Calculated properties

At the transition-state theory on HSE06-D3(BJ)//r2SCAN+rVV10 level, the reaction Ta-O-H* + GaMe3 → Ta-O-GaMe2* + CH4 (next cycle's ligand exchange; following O-H* + TaCl5 → O-TaCl4* + HCl and then O-TaCl4* + H2O → O-TaCl3(OH)* + HCl and then O-TaCl3(OH)* + H2O → O-TaCl2(OH)2* + HCl and then O-TaCl2(OH)2* + H2O → O-TaCl(OH)3* + HCl and then O-TaCl(OH)3* + H2O → O-Ta(OH)4* + HCl; the grafted Ta is bonded to one O and one OH of the surface) on (101) surface of α-cristobalite SiO2 with 4.9 Q³ silanols per nm² (1.63 nm² supercell) (remark: r2SCAN+rVV10 missed its lab check on barriers; other bonds change too) shows a log10 of the first-order rate constant in s⁻¹ for barrier crossing from the adsorbed state at 300 °C of 6.3 and a log10 of the first-order rate constant in s⁻¹ for barrier crossing from the adsorbed state at 400 °C of 7.2.
At the transition-state theory on r2SCAN+rVV10 level, the reaction Si(SiH3)4(g) → Si(SiH3)3* + SiH3* (dissociative adsorption) at two bonded surface atoms (bare Si and bare Si) on otherwise H-terminated Si(110) (1.25 nm² supercell) (remark: this method missed its lab check on barriers) shows a log10 of the first-order rate constant in s⁻¹ for barrier crossing from the adsorbed state at 400 °C of 8.4, a log10 of the first-order rate constant in s⁻¹ for barrier crossing from the adsorbed state at 600 °C of 9.4, a log10 of the first-order rate constant in s⁻¹ for barrier crossing from the adsorbed state at 800 °C of 10.0 and a log10 of the first-order rate constant in s⁻¹ for barrier crossing from the adsorbed state at 1000 °C of 10.4.